Calculated properties

Within GGA-PBEsol, orthorhombic MnFe2Ir4Ni5 (Pmmm) (in the unit cell of MnFe2Co4Ni5) is found to have an average DOS within approximately ±0.4 eV of the Fermi level of 1.207 states/eV per atom, a spin polarization near E_F of 1.98 % and a largest atomic spin magnetic moment of 2.164 Bohr magnetons.

Within LDA, Nb2CN (P4/mmm) (remark: doubtful: it includes the strain energy of another functional's geometry) is found to have a relative energy vs. P4/nmm ordering of -1.985 meV per atom.

Within PET-OMat-S (machine-learned potential), tetragonal NiMo (P4/mmm) is found to have a formation energy of 0.01 eV per atom.

A freestanding sheet of InGaS2 (-0.5% in-plane biaxial strain) was studied in GGA-PBEsol, where its lowest zone-center optical phonon frequency (negative if imaginary) equals 53.80 cm^-1.

cubic K2AgGaCl6 (Fm-3m) ((111) in-plane biaxial strain of -0.5%) was studied in GGA-PBEsol, where its calculated smallest direct gap equals 0.609 eV.

PbCaHf2O6 (P4/mmm) was studied in r²SCAN (remark: doubtful: it includes the strain energy of another functional's geometry), where its formation energy equals -3.22 eV per atom.

monoclinic Ge6SSe2Te3 (C2) ((001) in-plane biaxial strain of -0.5%) was studied in GGA-PBE, where its d_max from Ge to its first coordination shell equals 3.113 Å and its (001) out-of-plane strain equals 0.356 %.

Within GGA-PBEsol, trigonal CoCuAl (P3m1) (remark: doubtful) is found to have a largest atomic spin magnetic moment of 1.170 Bohr magnetons.

orthorhombic CSi3O8 (Fmm2) was studied in GGA-PBEsol, where its cell volume per atom equals 15.6 Å^3/atom.

Within r²SCAN, a sheet of MoS2 is found to have a calculated smallest direct gap of 1.756 eV.

trigonal GaAlAsSb (P3m1) was studied in PET-OMAD-S (machine-learned potential), where its elastic stiffness constant C44 equals 24.98 GPa.

Within GGA-PBE, trigonal PbZnSSe (P3m1) (remark: doubtful: the cell is unstable against strain in DFT) is found to have an elastic stiffness constant C11 of 56.28 GPa, an elastic stiffness constant C12 of 25.80 GPa, an elastic stiffness constant C13 of 26.38 GPa, an elastic stiffness constant C33 of 56.31 GPa and an elastic stiffness constant C44 of -13.23 GPa.

A freestanding sheet of VS2 (uniaxial ΔL/L_0 = +1.5% along the in-plane direction orthogonal to a shortest lattice vector) was studied in LDA, where its lowest zone-center optical phonon frequency (negative if imaginary) equals 250.3 cm^-1.

tetragonal GeO2 (+1.6% [100] uniaxial strain) was studied in GLLB-SC, where its electron band mass equals 0.26 mₑ.

trigonal Si2CGe (P3m1) was studied in rev-vdW-DF2, where its cell volume per atom equals 15.9 Å^3/atom.

La4InSnSi4 (P4/m) (on the lattice of La4InSnGe4) was studied in GGA-PBE, where its elastic stiffness constant C33 equals 106.1 GPa and its elastic stiffness constant C44 equals 40.28 GPa.